First-principles data

PBE gives the orthorhombic ordered Ge0.5Si0.5O2(110) surface [C222_1] (15.2 Å film) an electron affinity of 4.11 eV.
rVV10 gives a two-dimensional (2D) nanosheet of hexagonal AlN (aluminum nitride) [P-6m2] (1 layer) an electron affinity of 2.67 eV. As measured, AlN (phase not stated) has an electron affinity of 1.9 eV (clean surface, approximate).
PBEsol predicts that a (001) slab of SnO2 (stannic oxide) (about 8 Å thick) has an electron affinity of 5.92 eV.
r2SCAN+D3(BJ) predicts that a two-dimensional (2D) nanosheet of monoclinic BiSb3Se2Te4 [Cm] (1 layer) has an electron affinity of 4.23 eV.
PBE+D3(BJ) gives a two-dimensional (2D) nanosheet of tetragonal ordered Zn0.25Cd0.75Se [I-42m] (2 layers) an electron affinity of 4.44 eV.
PBEsol predicts that a Mn dopant on a Sc site in a sheet of ScBiSb2Se6 (1 in 4) (remark: doubtful) has an electron affinity of 5.33 eV.
r2SCAN+rVV10 gives a two-dimensional (2D) nanosheet of tetradymite Bi2Te2S (1 layer) an electron affinity of 4.48 eV.
PBE gives the monoclinic SnGe2STe2(010) surface [Cm] (6.3 Å film) an electron affinity of 4.20 eV.
HSEsol predicts that a two-dimensional (2D) nanosheet of CrOBr (chromium oxybromide) has an electron affinity of 4.03 eV.
PBEsol predicts that the rhombohedral In4NPAs2(11-20) surface [R3m] (6.1 Å film) has an electron affinity of 4.47 eV.
r2SCAN+rVV10 gives the rock-salt lead sulphide(110) surface (18.8 Å film) an electron affinity of 4.04 eV. Experimentally, PbS (Fm-3m) has an electron affinity of 4.6 eV (300 K).
RPBE gives the (100) surface of GaAl4As5 [Imm2] (6.1 Å film) an electron affinity of 4.76 eV.
HSE06 predicts that the monoclinic LaYSc2O6(010) surface [Cm] (3.5 Å film) has an electron affinity of 1.91 eV.
PBEsol gives the monoclinic CuGaSSe(010) surface [Cc] (3.8 Å film) an electron affinity of 3.62 eV.
PBEsol gives the rhombohedral ordered Cd0.5Zn0.5Te(11-20) surface [R3m] (4.4 Å film) an electron affinity of 3.22 eV.
r2SCAN predicts that the (10-10) surface of wurtzite GaAs [P63mc] (17.5 Å film) has an electron affinity of 3.90 eV. Measurements on GaAs (F-43m) find an electron affinity of 4.07 eV (300 K).